DFT (r2SCAN) gives orthorhombic Sc2Pt2Al in No. 71 a calculated bandgap of 0.00 eV.

AM05 gives Bi2WO6 in Aea2 a calculated bandgap of 2.38 eV.